Computed values

Sc2Zr2O7 in C2/m, (010) surface, 8.9 Å film; r2SCAN meta-GGA; calculated smallest valence-to-conduction band gap at the same k-point: 4.457 eV
Mg2HgZnTe4 in P3m1, (11-20) surface, 6.7 Å film; HSEsol; calculated smallest valence-to-conduction band gap at the same k-point: 2.579 eV